Calculated properties

compound  case  functional  ΔE vs. the undeformed cell [meV per atom]  uniaxial stress σ (positive in tension) [GPa]
cassiterite (SnO2)  -0.8% uniaxial strain along [110]  LAK  1.003  -2.954